DFT results

| Compound | lab value | Theory | Cell parameter a [Å] |
|---|---|---|---|
| galaxite (manganese aluminum oxide) | a = 8.26 Å (spinel) | BEEF-vdW | 8.293 |